AsSi7 in P-43m by r2SCAN → mean atomic volume 20.3 Å3/atom
H2Na6STe in I-42m by r2SCAN+rVV10 → computed lowest direct bandgap 3.45 eV